{"formula": "willemite-II silicon nitride", "xc": "LDA", "remark": "doubtful: it includes the strain energy of another functional's geometry", "energy relative to the P63/m phase [meV atom⁻¹]": 79.19}